* CaPd4In2Sn (space group R-3m): r2SCAN unit-cell parameter a 4.712 Å, c-axis lattice parameter 23.02 Å